First-principles data

| Crystal | Space group | Functional | Result | lab value |
|---|---|---|---|---|
| Mg2P2O7·2H2O | Imm2 | DFT-HSE06 | computed Eg (direct) 7.56 eV | - |
| hexagonal NaSe | P6_3/mmc, No. 194 | DFT-HSE06 | computed Eg (direct) 1.48 eV; ρ 3.30 g/cm3; signed distance to the hull of all other phases (positive above) -19 meV per atom | density 3.35 g/cm³ (Li2O2 type) |
| tetragonal AgMn2FeSe4 | I-42m, No. 121 | DFT-HSE06 | computed Eg (direct) 1.62 eV | - |
| LaVO4 | P3121 | DFT-HSE06 | computed Eg (direct) 5.02 eV | - |
| monoclinic Na2MnH2O | Cc, No. 9 | DFT-HSE06 | computed Eg (direct) 3.58 eV; ρ 2.61 g/cm3 | - |
| orthorhombic CaLaNS | Pnma, No. 62 | DFT-HSE06 | computed Eg (direct) 2.17 eV | - |
| olivine-type LiScSiO4 | - | DFT-r2SCAN | computed Eg (direct) 5.29 eV | - |
| CuFeGe2N4 | Pc | DFT-HSE06 | computed Eg (direct) 2.21 eV; ρ 5.90 g/cm3 | - |